Calculated properties

Crystal	Symmetry	Case	Theory	E_vac − E_VBM [eV]
CaO2	I4/mmm	(001) surface	r2SCAN+rVV10	5.7